| crystal | space group | system | theory | result |
|---|---|---|---|---|
| CuSnO<sub>2</sub> | P4mm, tetragonal | - | PBE+D3(BJ) | volume per atom 15 Å^3/atom |
| TaSiC<sub>2</sub> | P6<sub>3</sub>mc, hexagonal | - | DFT-r2SCAN | density of states at the Fermi level 0.323 states/eV per atom; Voigt–Reuss–Hill shear modulus 113.2 GPa; VRH-averaged elastic modulus E 287.7 GPa; single-crystal elastic constant C11 413.7 GPa; single-crystal elastic constant C12 116.2 GPa; single-crystal elastic constant C13 119.3 GPa |
| TiCoSi | P-62m, hexagonal | under uniaxial strain of -2% in the [1-100] direction | DFT-PBEsol | volume per atom 12 Å^3/atom |
| CdMnTe2 | Cm | +3% uniaxial strain along [100], other dimensions held | PBE+U | largest atomic spin magnetic moment 4.537 μB |
| ordered Hf<sub>0.5</sub>Ti<sub>0.5</sub>O<sub>2</sub> | P2<sub>1</sub>, monoclinic | under uniaxial strain of +0.5% in the [100] direction | DFT-PBE | distance from titanium to the furthest atom in its first coordination sphere 2.254 angstrom; average lateral strain -0.119 % |
| Ga<sub>3</sub>PAs<sub>2</sub> | P3m1, trigonal | - | r2SCAN+D3(BJ) | computed VBM–CBM gap 1.0 eV |
| Pb<sub>2</sub>AlNbO<sub>6</sub> | P4/mmm, tetragonal | - | DFT-PBE | formation energy -2.1 eV atom⁻¹ |
| Mn<sub>3</sub>Co<sub>6</sub>Ga<sub>2</sub>Ge | P-3m1, trigonal | under uniaxial strain of -1.5% in the [11-20] direction | DFT-PBE | average lateral strain 0.456 % |